Computed values

| Crystal | Symmetry | Functional | Remark | Result | experiment |
|---|---|---|---|---|---|
| WPt₁₂Cu₃ | P4/mmm | EAM (force field) | - | Voigt–Reuss–Hill shear modulus 65.52 GPa; VRH Young's modulus 180.8 GPa; elastic constant C11 315.6 GPa; elastic constant C12 227.9 GPa; elastic constant C13 219.6 GPa; elastic constant C33 288.9 GPa | - |
| Al₂Si₂SO₅ | Cm | DFT-r2SCAN | - | Voigt–Reuss–Hill shear modulus 83.17 GPa; VRH Young's modulus 209.1 GPa; E_mix (ref. AlSiO₃ and AlSiS₃, both P-31m) 75.47 meV/atom; ν (Hill average) 0.257; longitudinal wave velocity of the polycrystalline aggregate 8.999 km s⁻¹; v_t (polycrystal) 5.147 km s⁻¹ | - |
| Cd₂ZnS₂Te | P3m1 | Stillinger-Weber (force field) | - | Voigt–Reuss–Hill shear modulus 32.75 GPa; VRH Young's modulus 84.71 GPa; elastic constant C11 120.9 GPa; elastic constant C12 51.20 GPa; elastic constant C13 40.37 GPa; elastic constant C33 110.6 GPa | - |
| ordered HgS₀.₅Se₀.₅ | I-42d | PET-OMAD-S (machine-learned potential) | - | Voigt–Reuss–Hill shear modulus 14.05 GPa; VRH Young's modulus 38.77 GPa; elastic constant C11 63.21 GPa; elastic constant C12 48.93 GPa; elastic constant C13 49.07 GPa; elastic constant C33 63.49 GPa | - |
| L12 TaIr3 | Pm-3m | PET-MAD-S 1.6 (machine-learned potential) | - | Voigt–Reuss–Hill shear modulus 208.9 GPa; VRH Young's modulus 499.3 GPa; elastic constant C11 498.2 GPa; elastic constant C12 160.4 GPa; elastic constant C44 240.7 GPa; ν (Hill average) 0.195 | - |
| CaVCrB6 | Imm2 | MACE-MPA-0 (machine-learned potential) | - | Voigt–Reuss–Hill shear modulus 155.5 GPa; VRH Young's modulus 376.0 GPa; highest zone-center phonon frequency of the computed cell 833.1 cm^-1; E_mix (ref. CaCr₂B₆ and CaV₂B₆, both Immm) -2.587 meV/atom; ν (Hill average) 0.209; longitudinal wave velocity of the polycrystalline aggregate 10.22 km s⁻¹ | - |
| IrGa4Al | I4/mcm | PET-OMat-S (machine-learned potential) | - | Voigt–Reuss–Hill shear modulus 43.35 GPa; VRH Young's modulus 113.6 GPa; elastic constant C11 176.4 GPa; elastic constant C12 38.85 GPa; elastic constant C13 63.93 GPa; elastic constant C33 223.6 GPa | - |
| KMnCl₃ | P2₁/m | DFT-PBEsol | not the ground state | Voigt–Reuss–Hill shear modulus 5.18 GPa; VRH Young's modulus 13.70 GPa; max. atomic spin moment m_s 4.284 Bohr magnetons; ν (Hill average) 0.322; longitudinal wave velocity of the polycrystalline aggregate 2.999 km s⁻¹; v_t (polycrystal) 1.537 km s⁻¹ | KMnCl3 (β, Pnma): ordered moment 3.78 μB (for Mn, spiral magnetic structure) |
| AuAg₂Sn₄ | C2/m | SevenNet-0 (machine-learned potential) | doubtful: it relaxed to a cell whose proportions differ from the given one's by over 8% | Voigt–Reuss–Hill shear modulus 6.02 GPa; VRH Young's modulus 17.48 GPa; ν (Hill average) 0.453; longitudinal wave velocity of the polycrystalline aggregate 2.813 km s⁻¹; v_t (polycrystal) 0.829 km s⁻¹; Θ_D (elastic) 97.45 K | - |
| Al2In2PAsSb2 | Amm2 | DFT-PBEsol | - | Voigt–Reuss–Hill shear modulus 28.43 GPa; VRH Young's modulus 73.16 GPa; highest zone-center phonon frequency of the computed cell 358.2 cm^-1; E_mix (ref. Al₄PAsSb₂ and In₄PAsSb₂, both Amm2) 7.830 meV/atom; ν (Hill average) 0.287; empirically estimated Vickers hardness 4.293 GPa | - |
| Ca₂HFBr₂ | P-4m2 | SevenNet-0+D3(BJ) (machine-learned potential) | - | Voigt–Reuss–Hill shear modulus 17.26 GPa; VRH Young's modulus 43.40 GPa; elastic constant C11 82.95 GPa; elastic constant C12 25.59 GPa; elastic constant C13 26.29 GPa; elastic constant C33 22.10 GPa | - |
| Rb₃Tl₃Cl₂Br₄ | Cm | PET-OMat-S (machine-learned potential) | - | Voigt–Reuss–Hill shear modulus 6.82 GPa; VRH Young's modulus 17.62 GPa; highest zone-center phonon frequency of the computed cell 130.8 cm^-1; E_mix (ref. Tl₃ClBr₂ and Rb₃ClBr₂, both P-3m1) -2.982 meV/atom; ν (Hill average) 0.293; longitudinal wave velocity of the polycrystalline aggregate 2.286 km s⁻¹ | - |
| scheelite-type YVO₄ | - | DFT-PBEsol | - | Voigt–Reuss–Hill shear modulus 60.68 GPa; VRH Young's modulus 160.9 GPa; elastic constant C11 250.2 GPa; elastic constant C12 127.2 GPa; elastic constant C13 103.8 GPa; elastic constant C33 221.6 GPa | YVO4 (I41/amd): Young's modulus 133 GPa |
| Hf₃ZnO | Cmcm | MACE-MPA-0 (machine-learned potential) | - | Voigt–Reuss–Hill shear modulus 65.34 GPa; VRH Young's modulus 172.8 GPa; highest zone-center phonon frequency of the computed cell 333.0 cm^-1; ν (Hill average) 0.323; longitudinal wave velocity of the polycrystalline aggregate 4.456 km s⁻¹; v_t (polycrystal) 2.280 km s⁻¹ | - |
| LiCdInSe3 | Cm | MACE-MPA-0 (machine-learned potential) | - | Voigt–Reuss–Hill shear modulus 14.01 GPa; VRH Young's modulus 36.68 GPa; ν (Hill average) 0.309; longitudinal wave velocity of the polycrystalline aggregate 3.294 km s⁻¹; v_t (polycrystal) 1.733 km s⁻¹; Θ_D (elastic) 190.1 K | - |
| Co₃Ag₂Al | C2/m | SevenNet-0 (machine-learned potential) | - | Voigt–Reuss–Hill shear modulus 31.06 GPa; VRH Young's modulus 86.94 GPa; ν (Hill average) 0.400; longitudinal wave velocity of the polycrystalline aggregate 4.637 km s⁻¹; v_t (polycrystal) 1.896 km s⁻¹; Θ_D (elastic) 268.8 K | - |